Simulation summary

Crystal, Space group, Case, Theory, Remark, Result
"interstitial Tl atom in amorphous hydrogenated silicon nitride, a-SiN:H, containing 20 at.% H", -, Fermi level at mid-gap, r²SCAN+rVV10 on r²SCAN geometries, not checked against measurements; the glass is a bond-switching model; the guest binds to a flaw of the glass in some cells, energetically favored charge state 1 e
an extra Ga atom in organosilicate glass (SiCOH) with CH2 as a quarter of its bridges, -, Fermi level at mid-gap, PBEsol on r²SCAN geometries, not checked against measurements; the glass is a bond-switching model, energetically favored charge state 1 e
K atom inserted into amorphous La2Si2O7, -, Fermi level at mid-gap, HSE06 on r²SCAN geometries, not checked against measurements; a learned potential made the glass, energetically favored charge state 1 e
Na atom inserted into amorphous ZrO2, -, Fermi level at mid-gap, HSE06 on r²SCAN geometries, not checked against measurements; a learned potential made the glass, energetically favored charge state 1 e
Rb dissolved interstitially in a-SiCN:H with 39% H, -, Fermi level at mid-gap, r2SCAN, not checked against measurements; the glass is a bond-switching model, energetically favored charge state 1 e
Mg atom inserted into amorphous TiO2, -, Fermi level at mid-gap, r²SCAN+rVV10 on r²SCAN geometries, not checked against measurements; a learned potential made the glass, energetically favored charge state 2 e
silicon, "Fd-3m, No. 227", "V_Si at an undissociated 60° perfect dislocation, Burgers vector 1/2⟨110⟩, line along ⟨110⟩, glide plane (111), core structure: glide set, with a 5/7 ring and its core atoms paired along the line, one defect per 15.4 Å of line", HSE06 on r²SCAN geometries, not checked against measurements, "equilibrium charge state q at the dislocation core for EF = E_VBM + Eg/2 0.00 e; stable q (bulk site, EF − EV = Eg/2) 0.00 e; (+2/+1) transition level above the bulk valence band maximum for the defect in bulk material 0.08 eV; (+1/0) transition level above the bulk valence band maximum for the defect in bulk material 0.12 eV; (0/-1) transition level above the bulk valence band maximum for the defect in bulk material 0.79 eV; (-1/-2) transition level above the bulk valence band maximum for the defect in bulk material 0.94 eV"
Ge atom inserted into amorphous Al2O3, -, Fermi level at mid-gap, r2SCAN, not checked against measurements; a learned potential made the glass, energetically favored charge state 2 e